DFT results

At the DFT-HSE06 level, a Ge dangling bond (backed by three Ge) near the interface of HfO2 on Ge(001) (0.6 Å into the Ge from interface 1, the upper (001) face of Ge against HfO2, total charge 0, reaction: Ge-H → H in one of that atom's back bonds) (remark: one path at one site in one model; the bonds that change differ from those named; not checked against measurements) shows an energy of the transition state relative to the neutral passivated site alone of 0.50 eV and an energy of the final state relative to the neutral passivated site alone of 0.36 eV.